Simulation summary

At the DFT (r2SCAN) level, the substitutional Mg-S pair (both on Cu sites) in copper [Fm-3m] (cell with 108 lattice sites, actual separation 4.40 Å, nominal site separation 4.37 Å, 2 mutual host neighbours) shows a shortest sulfur-copper distance of 2.55 Å and a distance of the sulfur atom from its nominal lattice position of 0.02 Å.